Simulation summary

Task: estimate the DFT (r2SCAN) result for orthorhombic In2NiY (space group Cmcm).
Answer: closest Ni–In contact distance 2.65 Å and closest Y–Ni contact distance 2.93 Å

Q: What does r²SCAN+rVV10 give for monoclinic ScKP2Se7 (space group C2)?
A: The mn* at 2° to the bc-plane normal is 0.33 mₑ, the electron m* (∥ b) is 0.50 mₑ and the electron effective mass along a direction 2° from [001] is 2.7 mₑ.

Task: estimate the DFT (r2SCAN) result for orthorhombic IrDyGe (space group Pnma).
Answer: formation energy from the elements -1.03 eV/atom

Task: estimate the r²SCAN shifted to the HSE06 gap result for triclinic Er2Te4SO14 (space group P-1) (remark: 4f levels left out).
Answer: lowest photon energy with direct absorption coefficient α_dir ≥ 1 μm⁻¹ 5.00 eV, calculated optical absorption onset relative to Eg 0.11 eV, lowest photon energy with direct absorption coefficient α_dir ≥ 10 μm⁻¹ 5.27 eV, α_dir(589 nm) 0.00 per μm and limiting efficiency of a 0.5-micrometre-thick solar cell based on the direct absorption spectrum 0.0 %

Task: estimate the DFT (r2SCAN) result for Sr2Ca3Rh2 (space group C2/m).
Answer: C11 34.2 GPa, C12 28.7 GPa, C13 18.7 GPa, C22 61.7 GPa, C23 26.2 GPa and C33 44.2 GPa

Q: What does DFT (r2SCAN) give for eta-InCu2?
A: The volume is 14.9 Å³ per atom.

Q: What does r²SCAN+rVV10 give for monoclinic UHg2Cs2Br6 (space group C2/m)?
A: The uranium 5f band centre (filled states only, valence band top at zero) is -0.75 eV, the Br 4p orbital occupancy per atom is 5.4 and the bromine 4p band centre (filled states only, valence band top at zero) is -2.59 eV.

Q: What does DFT (r2SCAN) give for orthorhombic GaRh6V5 (space group Immm)?
A: The DOS at the Fermi level is 0.42 per eV per atom.

Task: estimate the DFT (r2SCAN) result for CaMgSn (space group P21/m).
Answer: C46 0.6 GPa

Task: estimate the r²SCAN+rVV10 result for tetragonal Cs2SHCl (space group P4/nmm).
Answer: Cs 5p orbital occupancy per atom 6.0, cesium 5p band centre (filled states only, valence band top at zero) -7.30 eV, H 1s orbital occupancy per atom 0.9, hydrogen 1s band centre (filled states only, valence band top at zero) -7.43 eV, S 3p orbital occupancy per atom 5.0 and sulfur 3p band centre (filled states only, valence band top at zero) -0.86 eV

Q: What does DFT (r2SCAN) give for Am4Pd3Cu (space group Pmm2)?
A: The unscreened plasma frequency is 3.07 eV, the r.m.s. Fermi speed is 4.01 ×10⁵ m/s, the figure of merit ρ0λ is 23.3 ×10⁻¹⁶ Ω m², the ħω_p,min is 2.91 eV, the ħω_p (max) is 3.16 eV and the ρλ product along the best axis is 21.9 ×10⁻¹⁶ Ω m².

Task: estimate the r²SCAN+U+rVV10 result for monoclinic TiMgCsI6 (space group C2).
Answer: absolute local spin moment on Ti including SOC 0.96 Bohr magnetons and total spin moment M_spin with spin–orbit coupling (SOC) 1.00 μB per formula unit

Task: estimate the DFT (r2SCAN) result for tetragonal GaZn4Ca5 (space group P4/mmm).
Answer: bulk modulus 38 GPa

Q: What does r²SCAN+U give for monoclinic MnP2O7 (space group P2_1/c)?
A: The volume is 11.6 Å³ per atom.

Q: What does DFT (r2SCAN) give for Ca3RhAg (space group Fmmm)?
A: The ε″ (interband, 3 eV) is 5.5 and the ε″ (interband, 5 eV) is 3.9.

Q: What does DFT (r2SCAN) give for orthorhombic Cu2PtSr (space group Pmmn)?
A: The Re εr at 633 nm wavelength is -4.1 and the imaginary permittivity ε″ at 633 nm is 13.

Task: estimate the DFT (r2SCAN) result for orthorhombic AlZn2Pt3Zr3 (space group Amm2).
Answer: CIELAB lightness L* 80, CIELAB a* -1, b* 5 and chroma C* 5

Q: What does r²SCAN+U give for MgNiF5 (space group P21/c)?
A: The valence-band separation Ev1 − Ev2 within the VBM spin channel is 0.00 eV.

Task: estimate the DFT (r2SCAN) result for orthorhombic Ga2Ag3La3 (space group Cmcm).
Answer: DOS at the Fermi level 0.99 per eV per atom

Q: What does DFT (r2SCAN) give for monoclinic Hf2Sc3MgN6 (space group C2/m)?
A: The unscreened plasma frequency is 4.11 eV, the r.m.s. Fermi speed is 7.52 ×10⁵ m/s, the figure of merit ρ0λ is 22.7 ×10⁻¹⁶ Ω m², the ħω_p,min is 3.24 eV, the ħω_p (max) is 4.55 eV and the ρλ product along the best axis is 18.9 ×10⁻¹⁶ Ω m².

Q: What does DFT (r2SCAN) give for tetragonal In3Rh4Mn (space group P4/mmm)?
A: The CIELAB lightness L* is 76, the CIELAB a* is 0.00, the b* is 4 and the chroma C* is 4.

Q: What does DFT (r2SCAN) give for tetragonal AlAu5Ag4 (space group P4/mmm)?
A: The Re εr at 633 nm wavelength is -19 and the imaginary permittivity ε″ at 633 nm is 9.5.

Task: estimate the r²SCAN+U shifted to the HSE06 gap result for monoclinic Nb3TiO2Cl7 (space group C2/c).
Answer: RI (long-wavelength limit) 2.29, electronic part of the relative permittivity (εel) 5.26, refractive index at 589 nm 2.45, static electronic birefringence 0.085, optical anisotropy Δn (589 nm) 0.169 and lowest photon energy with direct absorption coefficient α_dir ≥ 1 μm⁻¹ 1.94 eV

Q: What does DFT (r2SCAN) give for monoclinic WGeAs (space group C2/m)?
A: The bulk modulus is 164 GPa.